Calculated properties

orthorhombic Fe3Mn3BaO11 (space group Cmcm, orthorhombic) by r²SCAN+U → average Bader charge of Ba 1.61 e, average Bader charge of Mn 1.95 e, average Bader charge of Fe 1.90 e, average Bader charge of O -1.20 e